Fe2CoPd (P4mm, #99) by RPBE -> net magnetization 1.91 μ_B/atom
MgCoO2 (R-3m, #166) by LAK -> net magnetization 0.75 μ_B/atom
Mn2FePd3 (Pmmm, #47) by GGA-PBEsol (remark: not the ground state; doubtful) -> net magnetization 1.95 μ_B/atom
CoRu3Ni2Si3 (I-4m2) by r²SCAN -> net magnetization 0.45 μ_B/atom
Fe2Mo (P63/mmc, #194) by GGA-PBEsol (remark: doubtful) -> net magnetization 0.39 μ_B/atom
Sr2GeMnO6 (P-3m1) by GGA-PBE (remark: not the ground state) -> net magnetization 0.30 μ_B/atom
IrCo2 (P3m1, #156), uniaxial strain ε = -0.5% along [1-100] by GGA-PBE -> net magnetization 0.00 μ_B/atom
VReSe4 (P-6m2, #187) by r²SCAN+rVV10 -> net magnetization 0.26 μ_B/atom
RuIrCo (P3m1), +2% uniaxial strain along [11-20] by GGA-PBE -> net magnetization 0.00 μ_B/atom
CoNiSi2 (Pmm2) by WC -> net magnetization 0.07 μ_B/atom
Sr2CoVO6 (P4/mmm, #123), under 8 GPa by DFT-LDA (remark: doubtful) -> net magnetization 0.16 μ_B/atom
Mn2SbPSe6 (R3), +2.4% biaxial strain in the (0001) plane by optB88-vdW -> net magnetization 0.80 μ_B/atom
SrRu2HfO6 (Fm-3m, #225) by TPSS -> net magnetization 0.19 μ_B/atom
Cr2MnAs3 (P-3m1) by GGA-PBE -> net magnetization 1.18 μ_B/atom
PtNi2 (Immm) by DFT-LDA -> net magnetization 0.52 μ_B/atom
K2LiMnF6 (Fm-3m, #225) by GGA-PBE -> net magnetization 0.40 μ_B/atom